First-principles data

## Cu-site Ru at the symmetric tilt grain boundary with (101) boundary plane and [010] tilt axis in θ-CuAl2, one solute atom per 0.92 nm²
PBEsol results
remark: not checked against measurements; a lower structure of the clean boundary exists
lowest segregation energy, referenced to a substitutional site in bulk CuAl2 (negative values favour segregation): -0.25 eV

## Cl substituting for Al at the coincidence interface of Al-terminated θ-CuAl2(001) with O-terminated α-quartz SiO2(0001), one solute atom per 1.08 nm², matched at 3:5 surface cells, rotated by 15°, SiO2 strained by 3.5% and -0.4%
r2SCAN results
remark: not checked against measurements; an idealized interface, with no sites tried inside the SiO2; the partner has distorted; the solute relaxes over 1 Å off that site
lowest segregation energy, referenced to a substitutional site in bulk CuAl2 (negative values favour segregation): -3.03 eV

## Cl substituting for Al at the metastable form of the coincidence interface of Al-terminated θ-CuAl2(001) with Ta-terminated WC-type TaN(0001), one solute atom per 1.08 nm², matched at 3:15 surface cells, rotated by 15°, TaN strained by 0.1% and -3.7%
RPBE results
remark: not checked against measurements; an idealized interface, with no sites tried inside the TaN; the clean interface may be only metastable
lowest segregation energy, referenced to a substitutional site in bulk CuAl2 (negative values favour segregation): -0.56 eV